Relaxed structures from a DFT study of N on Si's site at the Si core of the basal 90° Shockley partial in SiC (P63mc)

They can include metastable forms and reference structures, such as a clean host or a free molecule. Learned potentials proposed many of the starting structures, and made any amorphous part.

The defect in the dipole's cell (C448NSi447, charge +1), relaxed in r2SCAN:
896
Lattice="19.5304 -20.1947 -1.4829 17.7455 20.1947 1.5496 0 0 12.3107" pbc="T T T"
C 7.011 -2.981 -0.084
Si 5.333 -2.255 -0.104
C 19.097 -17.97 -0.036
Si 20.898 -17.346 -0.036
C 20.98 -15.451 -0.012
C 15.684 -15.425 -0.014
Si 17.46 -14.801 -0.009
Si 22.774 -14.827 -0.005
C 17.497 -12.908 0.013
C 22.813 -12.92 0.022
Si 15.736 -12.275 0.014
Si 21.04 -12.286 0.02
Si 26.388 -12.314 0.045
C 10.425 -10.428 0.021
C 15.735 -10.396 0.034
C 21.051 -10.389 0.04
Si 13.963 -9.778 0.034
Si 19.272 -9.759 0.041
Si 24.619 -9.747 0.049
C 8.647 -7.958 0.006
Si 10.419 -7.359 0.038
C 31.812 -5.316 0.026
Si 6.935 -4.854 -0.033
Si 28.182 -4.581 0.034
C 33.734 -2.811 -0.01
C 28.172 -2.605 -0.002
Si 31.967 -2.152 -0.025
C 26.399 -10.395 0.051
C 13.941 -7.901 0.052
C 19.251 -7.861 0.061
C 24.615 -7.828 0.064
C 29.973 -7.824 0.05
Si 15.696 -7.258 0.061
Si 21.023 -7.229 0.066
Si 26.399 -7.178 0.065
C 10.412 -5.511 0.062
C 15.645 -5.375 0.086
C 20.97 -5.335 0.088
C 26.384 -5.253 0.079
Si 12.138 -4.82 0.085
Si 17.392 -4.727 0.091
Si 22.739 -4.689 0.094
C 12.084 -2.935 0.133
C 17.278 -2.835 0.116
C 22.624 -2.791 0.124
Si 15.482 -2.22 0.126
Si 20.793 -2.187 0.119
Si 26.24 -2.094 0.129
C 20.583 -0.303 0.139
Si 18.775 0.322 0.13
Si 10.32 -2.409 0.157
C 15.258 -0.334 0.153
Si 13.429 0.278 0.199
Si 24.106 0.387 0.192
C 25.862 -0.24 0.298
C 9.898 -0.575 0.453
C 8.31 -0.56 1.1
C 29.604 -0.191 1.298
C 4.436 -2.877 1.447
Si 7.89 -2.393 1.442
Si 2.713 -2.214 1.449
C 2.929 -0.319 1.41
Si 4.758 0.292 1.364
Si 31.405 0.386 1.424
C 4.936 2.183 1.428
Si 6.777 2.767 1.438
Si 18.239 -17.333 1.506
C 23.655 -15.471 1.53
C 18.323 -15.441 1.527
Si 14.831 -14.775 1.528
Si 20.107 -14.812 1.531
C 14.853 -12.894 1.549
Si 7.766 -7.353 1.538
C 7.78 -5.498 1.521
C 30.996 -2.757 1.527
Si 34.668 -2.186 1.523
Si 29.208 -2.054 1.498
C 34.875 -0.291 1.487
Si 36.681 0.333 1.498
C 31.574 2.275 1.5
C 26.345 2.465 1.466
Si 33.354 2.882 1.512
Si 28.142 3.039 1.483
C 6.819 4.676 1.494
C 28.182 4.873 1.544
Si 29.954 5.456 1.538
C 12.207 9.778 1.55
Si 10.43 10.438 1.543
C 15.8 12.309 1.529
C 21.102 12.278 1.534
Si 17.585 12.931 1.526
Si 22.872 12.885 1.535
Si 12.242 12.974 1.527
C 17.644 14.824 1.504
C 22.909 14.76 1.511
Si 14.099 15.484 1.501
Si 19.435 15.451 1.499
C 19.553 17.348 1.468
Si 17.81 17.995 1.468
C 20.149 -12.912 1.555
C 25.487 -12.944 1.577
Si 13.091 -12.27 1.552
Si 18.381 -12.282 1.556
Si 23.711 -12.294 1.567
C 13.086 -10.407 1.568
C 18.387 -10.393 1.576
C 23.724 -10.387 1.583
Si 11.312 -9.811 1.565
Si 16.613 -9.764 1.577
Si 21.942 -9.753 1.583
Si 27.291 -9.747 1.594
C 11.3 -7.95 1.576
C 16.588 -7.875 1.597
C 21.928 -7.848 1.602
C 27.296 -7.816 1.6
Si 13.053 -7.299 1.593
Si 18.352 -7.242 1.603
Si 23.706 -7.208 1.606
Si 29.08 -7.172 1.588
C 13.018 -5.426 1.62
C 18.296 -5.354 1.626
C 23.666 -5.306 1.626
C 29.092 -5.235 1.575
Si 9.542 -4.919 1.602
Si 14.752 -4.753 1.63
Si 20.054 -4.712 1.631
Si 30.924 -4.66 1.561
Si 25.446 -4.647 1.629
C 10.512 2.084 1.649
C 15.947 2.201 1.65
C 21.3 2.231 1.622
Si 12.306 2.768 1.648
Si 17.709 2.837 1.639
Si 23.034 2.901 1.65
C 12.239 4.672 1.604
C 17.619 4.725 1.611
C 22.92 4.765 1.615
Si 8.626 5.287 1.561
Si 14.022 5.331 1.604
Si 19.38 5.366 1.608
Si 24.663 5.387 1.603
C 8.636 7.22 1.555
C 13.993 7.239 1.579
C 19.342 7.257 1.584
C 24.655 7.262 1.562
C 29.951 7.32 1.558
Si 12.204 7.864 1.569
Si 17.558 7.88 1.579
Si 22.873 7.882 1.577
Si 28.175 7.91 1.563
C 17.552 9.77 1.557
C 22.862 9.754 1.563
Si 15.776 10.407 1.55
Si 21.091 10.392 1.557
Si 26.396 10.375 1.566
C 9.558 -3.089 1.667
C 14.652 -2.86 1.662
C 19.936 -2.818 1.655
C 25.356 -2.744 1.663
Si 12.868 -2.261 1.682
Si 18.126 -2.202 1.656
Si 23.495 -2.148 1.661
C 17.925 -0.316 1.669
C 23.241 -0.252 1.705
Si 16.11 0.308 1.683
Si 21.434 0.339 1.674
C 12.579 -0.378 1.764
Si 26.598 0.574 1.835
Si 10.706 0.185 1.892
Si 7.492 0.206 2.747
Si 28.81 0.569 2.783
C 5.619 -0.361 2.874
C 19.095 -17.97 3.043
Si 20.896 -17.346 3.042
Si 6.935 -4.854 3.045
C 7.011 -2.982 2.993
Si 5.333 -2.255 2.973
C 32.229 -0.261 2.975
Si 2.071 0.321 2.957
Si 34.031 0.349 3.021
C 7.685 2.104 2.967
C 2.236 2.213 2.981
C 34.195 2.239 3.048
C 28.96 2.412 3.021
Si 4.053 2.826 2.976
Si 30.745 2.951 3.036
Si 5.929 5.332 3.034
C 14.975 14.841 3.044
C 20.29 14.805 3.043
Si 22.07 15.421 3.04
Si 16.778 15.465 3.039
C 16.893 17.363 3.013
C 20.98 -15.451 3.066
C 15.681 -15.425 3.063
Si 17.459 -14.801 3.068
Si 22.774 -14.827 3.073
C 17.496 -12.908 3.09
C 22.813 -12.92 3.1
Si 15.735 -12.275 3.092
Si 21.04 -12.286 3.098
Si 26.388 -12.314 3.123
C 10.427 -10.418 3.102
C 15.734 -10.396 3.111
C 21.051 -10.389 3.118
C 26.399 -10.394 3.129
Si 13.962 -9.778 3.112
Si 19.272 -9.759 3.119
Si 24.619 -9.746 3.127
C 8.646 -7.957 3.083
C 13.94 -7.901 3.13
C 19.251 -7.861 3.139
C 24.615 -7.827 3.142
C 29.973 -7.824 3.128
Si 10.419 -7.36 3.115
Si 15.696 -7.258 3.139
Si 21.023 -7.228 3.144
Si 26.399 -7.177 3.143
C 10.412 -5.511 3.14
C 31.811 -5.315 3.104
Si 28.179 -4.577 3.111
C 33.733 -2.81 3.068
C 28.167 -2.598 3.073
Si 31.966 -2.15 3.053
Si 9.546 2.692 3.139
Si 25.548 2.99 3.144
C 9.529 4.626 3.118
C 14.939 4.709 3.149
C 20.282 4.736 3.149
C 25.548 4.834 3.143
C 30.805 4.819 3.072
Si 11.321 5.296 3.133
Si 16.711 5.353 3.145
Si 27.305 5.469 3.096
C 11.311 7.22 3.11
C 16.673 7.251 3.121
C 22 7.266 3.122
C 27.296 7.322 3.103
Si 9.53 7.865 3.094
Si 14.885 7.872 3.114
Si 20.22 7.884 3.119
Si 25.522 7.9 3.11
C 9.537 9.79 3.082
C 14.883 9.772 3.093
C 20.209 9.765 3.099
C 25.508 9.76 3.103
Si 13.105 10.416 3.086
Si 18.438 10.403 3.092
Si 23.738 10.382 3.099
C 13.127 12.329 3.069
C 18.458 12.298 3.069
C 23.74 12.254 3.079
Si 14.92 12.944 3.065
Si 20.235 12.917 3.068
C 15.645 -5.375 3.164
C 20.971 -5.334 3.165
C 26.383 -5.253 3.157
Si 12.139 -4.82 3.163
Si 17.392 -4.727 3.169
Si 22.739 -4.687 3.17
C 12.084 -2.935 3.211
C 17.279 -2.834 3.193
C 22.627 -2.786 3.196
Si 10.321 -2.409 3.235
Si 15.482 -2.219 3.203
Si 20.796 -2.184 3.194
Si 26.231 -2.069 3.198
C 15.259 -0.334 3.231
C 20.589 -0.298 3.21
Si 18.777 0.323 3.203
C 13.25 2.17 3.199
C 18.627 2.216 3.175
C 23.868 2.267 3.196
Si 15.024 2.817 3.183
Si 20.379 2.853 3.172
Si 22.029 5.387 3.152
Si 13.43 0.278 3.276
Si 24.052 0.376 3.274
C 25.85 -0.198 3.357
C 9.898 -0.575 3.531
C 8.31 -0.56 4.178
C 29.596 -0.183 4.363
Si 4.758 0.292 4.441
C 4.437 -2.877 4.524
Si 7.89 -2.393 4.519
Si 2.713 -2.215 4.527
C 2.929 -0.319 4.487
Si 31.397 0.389 4.494
C 4.936 2.183 4.506
Si 6.777 2.767 4.515
C 19.553 17.348 4.545
Si 17.81 17.995 4.546
C 18.003 19.891 4.519
Si 18.234 -17.333 4.583
C 23.655 -15.471 4.608
C 18.321 -15.441 4.604
Si 14.829 -14.776 4.606
Si 20.106 -14.812 4.609
C 14.854 -12.895 4.628
C 20.148 -12.912 4.632
Si 13.091 -12.27 4.63
Si 18.381 -12.282 4.634
Si 23.711 -12.294 4.644
C 13.086 -10.406 4.647
Si 11.312 -9.807 4.645
Si 7.766 -7.353 4.616
C 7.78 -5.498 4.599
Si 30.923 -4.658 4.639
C 30.993 -2.753 4.604
Si 34.668 -2.185 4.601
Si 29.204 -2.047 4.571
C 34.874 -0.291 4.564
Si 36.68 0.333 4.576
C 31.559 2.278 4.57
Si 33.345 2.883 4.586
Si 28.156 3.029 4.603
C 6.819 4.676 4.571
C 28.176 4.872 4.622
Si 8.626 5.287 4.638
Si 29.948 5.455 4.619
C 8.636 7.22 4.632
C 29.953 7.321 4.638
Si 12.204 7.864 4.647
Si 28.181 7.923 4.643
C 12.207 9.778 4.628
C 17.552 9.77 4.634
C 22.857 9.765 4.641
Si 10.43 10.438 4.621
Si 15.777 10.407 4.628
Si 21.088 10.397 4.634
Si 26.395 10.375 4.643
C 15.8 12.309 4.607
C 21.1 12.282 4.611
Si 17.585 12.931 4.604
Si 22.871 12.886 4.613
Si 12.242 12.975 4.605
C 17.644 14.824 4.582
C 22.909 14.761 4.588
Si 14.099 15.485 4.579
Si 19.435 15.451 4.577
C 25.487 -12.944 4.654
C 18.387 -10.393 4.653
C 23.724 -10.387 4.661
Si 16.612 -9.764 4.655
Si 21.942 -9.753 4.661
Si 27.291 -9.746 4.672
C 11.3 -7.947 4.656
C 16.588 -7.874 4.675
C 21.929 -7.847 4.68
C 27.295 -7.815 4.679
Si 13.053 -7.298 4.671
Si 18.352 -7.241 4.681
Si 23.707 -7.205 4.684
Si 29.079 -7.17 4.666
C 13.019 -5.425 4.698
C 18.296 -5.353 4.703
C 23.667 -5.302 4.703
C 29.091 -5.232 4.652
Si 9.542 -4.92 4.68
Si 14.752 -4.752 4.708
Si 20.055 -4.711 4.709
Si 25.447 -4.639 4.705
C 9.558 -3.089 4.745
C 14.653 -2.859 4.74
C 19.939 -2.816 4.732
C 25.356 -2.732 4.739
Si 18.128 -2.2 4.733
Si 23.49 -2.152 4.744
C 17.928 -0.314 4.746
C 10.513 2.084 4.727
C 15.949 2.202 4.726
C 21.256 2.231 4.723
C 26.425 2.392 4.688
Si 12.308 2.768 4.726
Si 17.711 2.837 4.714
Si 22.986 2.883 4.729
C 12.239 4.672 4.682
C 17.62 4.725 4.688
C 22.923 4.763 4.691
Si 14.023 5.331 4.681
Si 19.381 5.365 4.685
Si 24.661 5.434 4.681
C 13.993 7.239 4.656
C 19.343 7.256 4.66
C 24.644 7.298 4.656
Si 17.559 7.879 4.656
Si 22.869 7.896 4.658
Si 12.868 -2.261 4.76
C 12.58 -0.378 4.842
C 23.224 -0.272 4.795
Si 16.111 0.309 4.759
Si 21.422 0.34 4.758
Si 10.706 0.185 4.97
Si 26.621 0.548 4.955
Si 7.493 0.206 5.825
Si 28.823 0.55 5.883
C 5.62 -0.361 5.952
C 32.224 -0.259 6.049
Si 2.071 0.32 6.035
C 7.686 2.104 6.045
C 19.095 -17.97 6.118
Si 20.896 -17.346 6.118
C 20.98 -15.451 6.143
C 15.681 -15.426 6.142
Si 17.458 -14.802 6.147
Si 6.935 -4.854 6.123
C 7.011 -2.982 6.071
C 33.731 -2.81 6.145
Si 5.333 -2.255 6.051
Si 31.964 -2.149 6.129
Si 34.027 0.349 6.096
C 2.237 2.212 6.058
C 34.186 2.24 6.125
C 28.989 2.398 6.124
Si 4.053 2.826 6.053
Si 30.752 2.945 6.125
Si 5.929 5.332 6.111
C 13.127 12.329 6.146
C 18.458 12.299 6.147
Si 14.92 12.944 6.142
Si 20.234 12.918 6.146
C 14.975 14.842 6.121
C 20.289 14.806 6.121
Si 22.07 15.421 6.118
Si 16.778 15.465 6.117
C 16.893 17.363 6.09
Si 22.774 -14.827 6.15
C 17.495 -12.908 6.169
C 22.813 -12.92 6.177
Si 15.734 -12.276 6.17
Si 21.04 -12.285 6.176
Si 26.388 -12.314 6.201
C 10.427 -10.419 6.182
C 15.734 -10.397 6.19
C 21.051 -10.389 6.195
C 26.398 -10.394 6.207
Si 13.962 -9.779 6.19
Si 19.272 -9.759 6.196
Si 24.619 -9.745 6.204
C 8.646 -7.958 6.163
C 13.94 -7.901 6.208
C 19.251 -7.861 6.216
C 24.615 -7.825 6.22
C 29.973 -7.823 6.206
Si 10.419 -7.36 6.195
Si 15.696 -7.258 6.217
Si 21.023 -7.228 6.222
Si 26.398 -7.174 6.221
C 10.412 -5.511 6.218
C 15.645 -5.374 6.242
C 20.97 -5.334 6.243
C 31.811 -5.315 6.18
C 26.382 -5.247 6.235
Si 12.139 -4.82 6.241
Si 17.393 -4.726 6.247
Si 28.179 -4.573 6.189
C 28.168 -2.595 6.153
Si 9.546 2.692 6.217
C 9.529 4.626 6.196
C 14.94 4.709 6.227
C 20.279 4.737 6.229
C 25.547 4.831 6.217
C 30.806 4.817 6.151
Si 11.321 5.296 6.211
Si 16.713 5.352 6.223
Si 22.028 5.386 6.224
Si 27.301 5.47 6.172
C 11.311 7.22 6.188
C 16.674 7.25 6.198
C 21.998 7.268 6.2
C 27.294 7.326 6.18
Si 9.53 7.865 6.172
Si 14.886 7.872 6.192
Si 20.22 7.884 6.197
Si 25.52 7.914 6.192
C 9.537 9.79 6.16
C 14.883 9.772 6.17
C 20.208 9.766 6.176
C 25.51 9.77 6.185
Si 13.105 10.416 6.164
Si 18.438 10.404 6.17
Si 23.737 10.386 6.177
C 23.739 12.257 6.157
Si 22.739 -4.688 6.25
C 12.084 -2.935 6.289
C 17.281 -2.833 6.271
C 22.626 -2.791 6.28
Si 10.321 -2.409 6.312
Si 15.483 -2.219 6.281
Si 20.796 -2.184 6.275
Si 26.229 -2.069 6.285
C 15.261 -0.333 6.308
C 20.583 -0.3 6.294
Si 18.774 0.323 6.285
C 13.252 2.17 6.277
C 18.612 2.215 6.261
C 23.867 2.263 6.268
Si 15.027 2.817 6.262
Si 20.358 2.853 6.257
Si 25.564 2.974 6.255
Si 13.431 0.278 6.354
Si 24.045 0.373 6.35
C 25.837 -0.21 6.452
C 9.898 -0.575 6.608
C 8.31 -0.56 7.256
C 29.615 -0.191 7.455
Si 4.758 0.292 7.519
C 4.436 -2.877 7.602
Si 7.89 -2.393 7.597
Si 2.713 -2.215 7.604
C 2.929 -0.319 7.565
C 34.873 -0.291 7.64
Si 31.404 0.386 7.579
C 4.936 2.183 7.583
Si 6.777 2.767 7.593
C 6.819 4.676 7.649
C 19.553 17.348 7.623
Si 17.81 17.995 7.623
C 18.003 19.891 7.597
Si 18.239 -17.333 7.66
C 23.655 -15.471 7.685
C 18.323 -15.442 7.681
Si 14.828 -14.779 7.684
Si 20.107 -14.812 7.686
C 14.852 -12.897 7.706
C 20.149 -12.912 7.71
C 25.487 -12.944 7.732
Si 13.09 -12.272 7.708
Si 18.381 -12.282 7.711
Si 23.711 -12.294 7.722
C 13.086 -10.408 7.725
C 18.387 -10.393 7.731
C 23.725 -10.387 7.738
Si 11.311 -9.811 7.725
Si 16.613 -9.764 7.732
Si 21.942 -9.752 7.738
Si 27.291 -9.746 7.749
C 11.3 -7.95 7.735
Si 7.766 -7.353 7.695
Si 13.053 -7.299 7.749
Si 29.079 -7.17 7.743
C 7.78 -5.498 7.677
C 29.091 -5.232 7.73
Si 30.924 -4.66 7.716
C 30.996 -2.757 7.682
Si 34.667 -2.185 7.677
Si 29.208 -2.051 7.652
Si 36.679 0.333 7.653
C 31.559 2.275 7.662
Si 33.344 2.882 7.67
Si 28.152 3.023 7.691
C 28.175 4.867 7.7
Si 8.626 5.287 7.716
Si 24.66 5.434 7.749
Si 29.946 5.452 7.696
C 8.636 7.22 7.71
C 13.993 7.239 7.734
C 19.343 7.256 7.74
C 24.643 7.298 7.736
C 29.952 7.318 7.716
Si 12.204 7.864 7.725
Si 17.559 7.879 7.734
Si 22.869 7.896 7.735
Si 28.181 7.922 7.719
C 12.207 9.778 7.705
C 17.552 9.77 7.712
C 22.857 9.764 7.719
Si 10.43 10.439 7.698
Si 15.777 10.407 7.706
Si 21.088 10.397 7.711
Si 26.396 10.375 7.724
C 15.801 12.309 7.684
C 21.1 12.282 7.689
Si 17.585 12.931 7.682
Si 22.871 12.886 7.691
Si 12.242 12.975 7.682
C 17.644 14.824 7.66
C 22.909 14.761 7.667
Si 14.098 15.486 7.656
Si 19.435 15.451 7.655
C 16.588 -7.874 7.752
C 21.929 -7.846 7.757
C 27.295 -7.815 7.755
Si 18.352 -7.241 7.758
Si 23.707 -7.205 7.762
C 13.019 -5.426 7.776
C 18.297 -5.353 7.781
C 23.667 -5.301 7.783
Si 9.542 -4.919 7.758
Si 14.752 -4.752 7.785
Si 20.055 -4.711 7.787
Si 25.447 -4.637 7.787
C 9.558 -3.089 7.822
C 14.653 -2.859 7.817
C 19.939 -2.816 7.812
C 25.356 -2.729 7.827
Si 12.868 -2.261 7.837
Si 18.128 -2.2 7.812
Si 23.49 -2.151 7.825
C 17.928 -0.314 7.827
Si 16.111 0.309 7.839
Si 21.421 0.34 7.839
C 10.513 2.084 7.804
C 15.949 2.202 7.809
C 21.254 2.231 7.802
C 26.42 2.394 7.827
Si 12.308 2.768 7.803
Si 17.711 2.837 7.799
Si 22.984 2.883 7.795
C 12.24 4.672 7.76
C 17.62 4.725 7.768
C 22.922 4.763 7.766
Si 14.023 5.331 7.759
Si 19.381 5.365 7.764
C 12.58 -0.378 7.92
C 23.223 -0.271 7.879
Si 10.706 0.185 8.047
Si 26.622 0.547 8.034
Si 7.492 0.206 8.903
C 5.619 -0.361 9.03
Si 28.82 0.536 8.961
C 7.011 -2.982 9.149
Si 5.333 -2.255 9.129
C 32.231 -0.263 9.131
Si 2.071 0.321 9.112
C 7.685 2.104 9.122
C 2.236 2.213 9.135
Si 4.053 2.826 9.13
C 19.097 -17.97 9.197
Si 20.897 -17.346 9.196
C 20.98 -15.451 9.221
C 15.684 -15.426 9.218
Si 17.46 -14.801 9.223
Si 22.774 -14.827 9.228
C 17.496 -12.908 9.246
Si 15.735 -12.276 9.247
C 8.647 -7.959 9.24
Si 6.935 -4.854 9.201
C 33.734 -2.811 9.223
C 28.17 -2.597 9.233
Si 31.967 -2.151 9.207
Si 34.032 0.348 9.175
C 34.196 2.239 9.202
C 28.954 2.387 9.23
Si 30.739 2.94 9.216
C 30.802 4.812 9.231
Si 5.929 5.332 9.189
Si 27.301 5.467 9.246
Si 9.53 7.865 9.249
C 9.537 9.79 9.238
C 14.883 9.772 9.248
Si 13.105 10.416 9.241
Si 18.438 10.403 9.248
C 13.127 12.329 9.223
C 18.458 12.298 9.225
C 23.74 12.254 9.236
Si 14.92 12.944 9.22
Si 20.235 12.917 9.224
C 14.975 14.841 9.198
C 20.289 14.805 9.2
Si 22.07 15.421 9.196
Si 16.778 15.465 9.194
C 16.893 17.363 9.168
C 22.813 -12.92 9.255
Si 21.04 -12.285 9.253
Si 26.388 -12.314 9.278
C 10.425 -10.429 9.263
C 15.735 -10.397 9.266
C 21.051 -10.389 9.273
C 26.398 -10.394 9.284
Si 13.963 -9.778 9.267
Si 19.272 -9.759 9.274
Si 24.619 -9.746 9.282
C 13.941 -7.901 9.286
C 19.251 -7.861 9.294
C 24.615 -7.827 9.297
C 29.973 -7.824 9.283
Si 10.419 -7.359 9.272
Si 15.696 -7.258 9.294
Si 21.023 -7.228 9.299
Si 26.399 -7.176 9.298
C 10.412 -5.511 9.296
C 15.645 -5.375 9.319
C 20.971 -5.334 9.321
C 26.384 -5.252 9.312
C 31.812 -5.316 9.258
Si 12.139 -4.82 9.318
Si 17.392 -4.727 9.324
Si 22.739 -4.686 9.33
Si 28.179 -4.576 9.267
C 17.279 -2.834 9.349
C 18.626 2.216 9.348
C 23.862 2.268 9.339
Si 9.546 2.692 9.294
Si 15.024 2.817 9.341
Si 20.378 2.854 9.344
C 9.529 4.626 9.273
C 14.939 4.709 9.305
C 20.282 4.737 9.31
C 25.544 4.833 9.292
Si 11.321 5.296 9.288
Si 16.711 5.353 9.301
Si 22.029 5.387 9.296
C 11.311 7.22 9.265
C 16.673 7.251 9.276
C 22 7.267 9.279
C 27.295 7.32 9.255
Si 14.885 7.872 9.27
Si 20.22 7.884 9.275
Si 25.522 7.9 9.274
C 20.209 9.765 9.254
C 25.509 9.76 9.267
Si 23.738 10.382 9.255
C 12.084 -2.935 9.366
C 22.626 -2.786 9.363
Si 10.32 -2.409 9.39
Si 15.482 -2.219 9.359
Si 20.795 -2.183 9.355
Si 26.234 -2.062 9.371
C 15.259 -0.334 9.386
C 20.587 -0.297 9.378
Si 13.43 0.278 9.432
Si 18.776 0.323 9.366
Si 24.047 0.381 9.428
C 13.25 2.17 9.355
Si 25.542 2.989 9.368
C 25.846 -0.183 9.547
C 9.898 -0.575 9.686
C 8.31 -0.56 10.333
C 29.612 -0.198 10.534
C 2.929 -0.319 10.642
Si 4.758 0.292 10.597
Si 18.24 -17.333 10.738
C 4.436 -2.877 10.68
Si 7.89 -2.393 10.674
Si 2.713 -2.214 10.682
Si 29.211 -2.056 10.732
C 34.874 -0.291 10.72
Si 36.681 0.333 10.731
Si 31.407 0.382 10.656
C 4.936 2.183 10.661
C 31.576 2.272 10.733
Si 6.777 2.767 10.67
Si 33.355 2.881 10.743
C 6.819 4.676 10.726
C 17.644 14.824 10.737
C 22.909 14.76 10.744
Si 14.099 15.484 10.734
Si 19.435 15.451 10.733
C 19.553 17.348 10.701
Si 17.809 17.995 10.701
C 18.002 19.891 10.674
C 23.655 -15.471 10.763
C 18.324 -15.441 10.759
Si 14.834 -14.775 10.761
Si 20.108 -14.812 10.764
C 14.854 -12.894 10.783
C 20.149 -12.912 10.787
C 25.487 -12.944 10.809
Si 13.091 -12.27 10.785
Si 18.382 -12.282 10.789
Si 23.711 -12.294 10.8
C 13.087 -10.407 10.802
C 18.387 -10.393 10.808
C 23.724 -10.387 10.816
Si 11.312 -9.811 10.8
Si 16.613 -9.764 10.81
Si 21.942 -9.753 10.816
Si 27.291 -9.747 10.826
C 11.301 -7.95 10.811
C 16.588 -7.875 10.83
C 21.928 -7.847 10.835
C 27.296 -7.817 10.833
Si 7.767 -7.354 10.772
Si 13.053 -7.299 10.826
Si 18.352 -7.242 10.836
Si 23.707 -7.208 10.84
Si 29.08 -7.172 10.821
C 7.78 -5.499 10.754
C 29.093 -5.235 10.807
Si 9.542 -4.919 10.835
Si 30.925 -4.662 10.794
C 30.998 -2.76 10.76
Si 34.668 -2.186 10.756
Si 28.13 3.035 10.807
C 12.239 4.672 10.837
C 17.62 4.725 10.846
C 22.919 4.765 10.843
C 28.176 4.868 10.776
Si 8.626 5.287 10.794
Si 14.022 5.331 10.837
Si 19.38 5.366 10.841
Si 24.662 5.387 10.83
Si 29.951 5.452 10.774
C 8.636 7.22 10.787
C 13.993 7.239 10.812
C 19.342 7.257 10.817
C 24.653 7.263 10.83
C 29.949 7.317 10.795
Si 12.204 7.864 10.802
Si 17.558 7.88 10.812
Si 22.872 7.882 10.817
Si 28.174 7.908 10.798
C 12.207 9.778 10.783
C 17.552 9.77 10.79
C 22.862 9.754 10.797
Si 10.43 10.438 10.776
Si 15.776 10.407 10.783
Si 21.091 10.392 10.789
Si 26.396 10.375 10.801
C 15.8 12.309 10.762
C 21.102 12.278 10.767
Si 17.585 12.931 10.76
Si 22.872 12.885 10.768
Si 12.242 12.974 10.76
C 13.019 -5.426 10.853
C 18.296 -5.353 10.859
C 23.667 -5.305 10.86
Si 14.752 -4.753 10.863
Si 20.054 -4.712 10.864
Si 25.446 -4.644 10.861
C 9.557 -3.089 10.9
C 14.652 -2.86 10.895
C 19.936 -2.818 10.889
C 25.356 -2.738 10.899
Si 12.868 -2.261 10.915
Si 18.126 -2.202 10.889
Si 23.494 -2.146 10.907
C 17.925 -0.316 10.904
Si 16.109 0.308 10.916
Si 21.43 0.34 10.923
C 10.512 2.084 10.882
C 15.947 2.202 10.885
C 21.299 2.232 10.904
Si 12.306 2.768 10.881
Si 17.709 2.837 10.876
Si 23.034 2.901 10.877
C 12.579 -0.378 10.997
C 23.235 -0.251 10.967
Si 10.706 0.185 11.125
Si 26.606 0.578 11.142
C 26.312 2.46 11.067
Si 7.492 0.206 11.98
Si 28.835 0.556 12.029
C 5.619 -0.361 12.107
C 32.229 -0.263 12.21
Si 2.071 0.321 12.19
C 7.685 2.104 12.2
C 2.237 2.213 12.213
Si 4.053 2.826 12.208
C 16.893 17.363 12.246
Si 34.032 0.348 12.254
C 34.196 2.239 12.281
C 29.011 2.397 12.278
Si 30.77 2.947 12.278
C 30.81 4.817 12.306
Si 5.929 5.332 12.266
Si 27.302 5.421 12.328
C 11.311 7.22 12.343
C 27.273 7.288 12.335
Si 9.53 7.865 12.327
Si 14.885 7.872 12.347
Si 25.52 7.906 12.347
C 9.537 9.789 12.315
C 14.883 9.772 12.326
C 20.21 9.764 12.332
C 25.511 9.762 12.34
Si 13.105 10.416 12.319
Si 18.439 10.403 12.325
Si 23.739 10.381 12.333
C 13.127 12.329 12.301
C 18.459 12.298 12.302
C 23.74 12.252 12.313
Si 14.92 12.944 12.297
Si 20.236 12.916 12.301
C 14.975 14.841 12.277
C 20.29 14.804 12.277
Si 22.07 15.42 12.274
Si 16.778 15.465 12.272
C 13.25 2.17 12.433
C 18.622 2.215 12.417
C 24.087 2.359 12.425
Si 9.545 2.692 12.372
Si 15.024 2.817 12.417
Si 20.371 2.855 12.414
N 25.56 2.987 12.412
C 9.528 4.626 12.351
C 25.545 4.628 12.38
C 14.939 4.709 12.382
C 20.28 4.737 12.385
Si 11.321 5.296 12.366
Si 16.711 5.353 12.378
Si 22.027 5.384 12.38
C 16.673 7.251 12.354
C 21.995 7.262 12.356
Si 20.218 7.884 12.353
C 18.003 19.891 13.752
